r2SCAN meta-GGA run on Tb2MgNi2Cd2 (Cmmm) finished: density = 7.90 g/cm^3, energy above the convex hull of competing phases = 28 meV per atom, density of states at the Fermi level = 0.59 per eV per atom
DFT (PBEsol) run on SrRh3Sb2 (C2/m) finished: density = 8.98 g/cm^3, energy above the convex hull of competing phases = -4 meV per atom, density of states at the Fermi level = 0.52 per eV per atom
r2SCAN meta-GGA run on tetragonal Ta3Si (P4_2/n) finished: density = 14.12 g/cm^3, energy above the convex hull of competing phases = -22 meV per atom, E_coh = 7.62 eV/atom, density of states at the Fermi level = 0.49 per eV per atom [experimental value: density = 14.11 g/cm³ (PTi3 type)]
r2SCAN meta-GGA run on triclinic MoAl7Y24O48 (P1) finished: density = 5.03 g/cm^3, energy above the convex hull of competing phases = 47 meV per atom, E_coh = 6.99 eV/atom
r2SCAN meta-GGA run on monoclinic WP4 (C2/c) finished: density = 6.29 g/cm^3, E_coh = 4.60 eV/atom, density of states at the Fermi level = 0.08 per eV per atom
r²SCAN+rVV10 run on triclinic Bi3TeS6 (P-1) finished: density = 5.94 g/cm^3, energy above the convex hull of competing phases = 48 meV per atom, E_coh = 3.15 eV/atom
r²SCAN+U run on tetragonal MoAl2O6 (P4_2/mnm) finished: density = 4.73 g/cm^3, energy above the convex hull of competing phases = 51 meV per atom
r2SCAN meta-GGA run on orthorhombic ZnLi2SiS4 (Pna2_1) finished: density = 2.52 g/cm^3, energy above the convex hull of competing phases = -26 meV per atom, E_coh = 3.82 eV/atom